1. Cr3Si-type RhNb<sub>3</sub>, Pb<sub>Rh</sub> defect, 1 of 8 replaced: HSE06 density of states within about 0.4 eV of the Fermi energy 0.654 states/eV per atom
2. FeSc<sub>2</sub>SrO<sub>6</sub> (R-3): OFR2 density of states within about 0.4 eV of the Fermi energy 0.231 states/eV per atom, spin polarisation of the electronic states near the Fermi level -97.65 %, highest spin moment of any atom 1.810 μ_B
3. Y2RuFeSi2 (P-4m2), Ge substituting for Si, 1 in 8: TM density of states within about 0.4 eV of the Fermi energy 0.763 states/eV per atom
4. GaTi<sub>4</sub>C<sub>2</sub>S (P-6m2), Hg<sub>Ga</sub> defect, 1 of 4 replaced: HSE06 density of states within about 0.4 eV of the Fermi energy 0.246 states/eV per atom
5. RuTi<sub>2</sub>Sr<sub>3</sub>O<sub>9</sub> (Cmmm), vanadium on the Ti site, 1 of 4 replaced: r²SCAN (remark: doubtful) density of states within about 0.4 eV of the Fermi energy 0.125 states/eV per atom, spin polarisation of the electronic states near the Fermi level -78.21 %, total magnetization of the cell 3 μ_B, highest spin moment of any atom 1.122 μ_B
6. Rh3Pt13 (Amm2): r2SCAN-L density of states within about 0.4 eV of the Fermi energy 1.605 states/eV per atom
7. Ni<sub>3</sub>La<sub>3</sub>Ge<sub>2</sub> (Cmcm): PBEsol density of states within about 0.4 eV of the Fermi energy 0.815 states/eV per atom, G<sub>Hill</sub> 17.10 GPa, VRH Young's modulus 47.45 GPa, ν (Hill average) 0.388, longitudinal sound velocity v<sub>l</sub> (polycrystalline) 3.599 km/s, v<sub>t</sub> (polycrystal) 1.541 km/s
8. W3MoC4 (P-6m2), neutral C vacancy (next to 3 Mo and 3 W), 32-atom cell: HISS density of states within about 0.4 eV of the Fermi energy 0.130 states/eV per atom
9. GdOs2Si2 (I4/mmm), Mo substituting for Os, 1 in 10: PBEsol+U density of states within about 0.4 eV of the Fermi energy 0.597 states/eV per atom, spin polarisation of the electronic states near the Fermi level -3.04 %, total magnetization of the cell 35.74 μ_B, highest spin moment of any atom 6.909 μ_B
10. RhCo<sub>4</sub>SrP<sub>2</sub> (Immm): PBEsol density of states within about 0.4 eV of the Fermi energy 1.105 states/eV per atom, G<sub>Hill</sub> 85.32 GPa, VRH Young's modulus 216.2 GPa, maximum zone-centre vibrational frequency of the computational cell 417.0 cm⁻¹, enthalpy of mixing ΔH<sub>mix</sub> from the Immm end members SrRh<sub>5</sub>P<sub>2</sub> and SrCo<sub>5</sub>P<sub>2</sub> -0.241 meV atom⁻¹, ν (Hill average) 0.267
11. GaSiTe4 (I-4), Zn substituting for Ga, 1 in 8: HSE06 (remark: doubtful: the cells may differ in a second way, such as a distortion that only some of them made, so their differences needn't come from the stated change) density of states within about 0.4 eV of the Fermi energy 0.506 states/eV per atom
12. Co<sub>3</sub>Ru<sub>3</sub>Mo<sub>2</sub> (Amm2), v<sub>Mo</sub><sup>0</sup> defect (site 1 of 2), cell size N<sub>atoms</sub> = 32: PBEsol density of states within about 0.4 eV of the Fermi energy 1.094 states/eV per atom
13. Mn2AuS4 (Fd-3m), neutral Mn-on-Au antisite, 28-atom cell: r²SCAN density of states within about 0.4 eV of the Fermi energy 0.392 states/eV per atom, spin polarisation of the electronic states near the Fermi level 96.41 %, total magnetization of the cell 34 μ_B, highest spin moment of any atom 4.201 μ_B
14. AuNiPt<sub>4</sub> (P4/mmm), v<sub>Pt</sub><sup>0</sup> defect (next to 4 Ni and 8 Pt), cell size N<sub>atoms</sub> = 24: LDA density of states within about 0.4 eV of the Fermi energy 1.351 states/eV per atom, spin polarisation of the electronic states near the Fermi level -9.05 %, total magnetization of the cell 2.599 μ_B, highest spin moment of any atom 0.388 μ_B
15. TiHfN (C2/m): PBEsol density of states within about 0.4 eV of the Fermi energy 0.646 states/eV per atom
16. In<sub>5</sub>N<sub>3</sub>P<sub>2</sub> (R3m): HSE06 density of states within about 0.4 eV of the Fermi energy 0.059 states/eV per atom
17. Ta<sub>3</sub>ZrC<sub>4</sub> (I4/mmm), v<sub>Zr</sub><sup>0</sup> defect, cell size N<sub>atoms</sub> = 32: MS-PBEl density of states within about 0.4 eV of the Fermi energy 0.239 states/eV per atom
18. VNb<sub>4</sub>TaN<sub>6</sub> (R3): r2SCAN-L density of states within about 0.4 eV of the Fermi energy 0.227 states/eV per atom
19. AlSr (Cmcm), Cd<sub>Al</sub> defect (4-fold site), 1 of 16 replaced: r²SCAN density of states within about 0.4 eV of the Fermi energy 0.672 states/eV per atom
20. Ga<sub>3</sub>In<sub>3</sub>P<sub>4</sub>Sb<sub>2</sub> (P1): HSE06 density of states within about 0.4 eV of the Fermi energy 0.015 states/eV per atom
21. YSr<sub>2</sub>S<sub>3</sub> (P-3m1), Xe<sub>i</sub><sup>0</sup> defect, cell size N<sub>atoms</sub> = 24: LDA density of states within about 0.4 eV of the Fermi energy 0.255 states/eV per atom
22. Ir<sub>2</sub>CaBaN<sub>2</sub> (P-4m2), N<sub>i</sub><sup>0</sup> defect, cell size N<sub>atoms</sub> = 24: r2SCAN+SOC (remark: doubtful) density of states within about 0.4 eV of the Fermi energy 0.337 states/eV per atom
23. CuSrO<sub>2</sub> (Cmcm): HSE03 (remark: doubtful: the k-points may have missed a band edge, or a crossing of bands) density of states within about 0.4 eV of the Fermi energy 0.134 states/eV per atom
24. Al<sub>2</sub>Pt<sub>4</sub>Ru (I4mm): r²SCAN density of states within about 0.4 eV of the Fermi energy 0.738 states/eV per atom
25. Al<sub>2</sub>RuMo<sub>5</sub> (P-4m2), Zn<sub>Al</sub> defect, 1 of 8 replaced: HSEsol density of states within about 0.4 eV of the Fermi energy 0.416 states/eV per atom
26. Ba2Pd6AlAs (R-3m), In substituting for Al, 1 in 4: vdW-DF2 density of states within about 0.4 eV of the Fermi energy 0.372 states/eV per atom
27. Y8RuCu2 (C2/m): SG4 density of states within about 0.4 eV of the Fermi energy 0.875 states/eV per atom
28. 1T-vanadium(IV) selenide (P-3m1): rMS-RPBEl density of states within about 0.4 eV of the Fermi energy 0.574 states/eV per atom, spin polarisation of the electronic states near the Fermi level 74.07 %, highest spin moment of any atom 1.350 μ_B
29. SnZn<sub>6</sub>Ag<sub>6</sub> (C2/m): HISS density of states within about 0.4 eV of the Fermi energy 0.213 states/eV per atom
30. In3AlAsSb3 (P3m1), S substituting for As, 1 in 4: AM05 density of states within about 0.4 eV of the Fermi energy 0.112 states/eV per atom
31. Hf<sub>2</sub>ScSi<sub>2</sub> (P4/mbm), Al<sub>Si</sub> defect, 1 of 12 replaced: HSE06 density of states within about 0.4 eV of the Fermi energy 0.639 states/eV per atom
32. Au<sub>2</sub>Ti (I4/mmm): HSE06 density of states within about 0.4 eV of the Fermi energy 0.316 states/eV per atom, spin polarisation of the electronic states near the Fermi level 30.37 %, highest spin moment of any atom 0.732 μ_B